DFT results

HSE06 gives BeCu2SiTe4 (I-42m) a theoretical E_gap of 0.9 eV.
r²SCAN predicts that interstitial N in Hf5ZrN5 (C2/m) has a binding energy of a single interstitial N atom of 3.49 eV, a relaxation volume of one N interstitial of 0.1 Å^3 and a total magnetic moment of the cell with one extra N atom relative to the pristine cell of 0.00 Bohr magnetons.
HSE06 predicts that Bi2CaSe4 (R-3m) has a theoretical Eg^dir of 1.17 eV.
r²SCAN predicts that the (01-12) surface of Hf3N (R-3c) has a WF of 3.8 eV.
HSE06 gives GaZnCuSe3 (Cm) a theoretical Eg^dir of 1.16 eV, a theoretical band gap including spin-orbit coupling of 1.13 eV, a ρ of 5.35 g/cm^3 and a decomposition energy (negative if stable) of 15 meV/atom.
r²SCAN predicts that the (01-12) surface of dizirconium carbide (P-3m1) has a surface energy of 1.8 J/m2.
r²SCAN+rVV10 predicts that GaInAg2Te2Se2 (C2) has a minimum directional electron effective mass of 0.08 m0, an electron effective mass in the heaviest direction of 0.10 m0, an energy separation to the next conduction band at the CBM of 1.92 eV, a smallest splitting between the lowest and next conduction bands near the conduction band minimum of 1.82 eV, an energy separation between the CBM and the opposite-spin conduction band edge of 0.00 eV and a hole effective mass in the lightest direction of 0.61 m0.
the study of doping limits (r²SCAN, against HSE06's band edges) gives Be2Ge2AsP3 (C2) an upper limit of the Fermi level under n-type doping, measured down from the CBM of 0.08 eV and a p-type pinning energy relative to the VBM of -0.23 eV.
r²SCAN predicts that Sn2Hf5 (C2/m) has a volume of 22 A^3/atom.
r²SCAN gives Au7CaSr12 (R-3) a shear modulus of 9 GPa and a Young's modulus of 24 GPa.
r²SCAN predicts that AgY3S (Pnma) has a ΔEf of -1.0 eV/atom.
BEEF-vdW, on RPBE's structures gives the (11-20) surface of Ti3Se4 (P63/m) (slab: large) a ΔE_ads of H* (DFT, BEEF-vdW) of -0.57 eV.
HSEsol predicts that Ag8In8Te7Se8Br (C2) has a volume of 30 A^3/atom.
r²SCAN+rVV10 predicts that SrAl2Sb2O7 (R-3) has a ρ of 4.35 g/cm^3, a decomposition energy (negative if stable) of 39 meV/atom and an E_coh of 5.48 eV/atom.
HSE06 predicts that TiGe4O10 (P-1) has a net magnetic moment μ of 0.0 μB/atom.
r²SCAN predicts that the (001) surface of Zr2IrZn (P21/m) has a WF of 2.9 eV.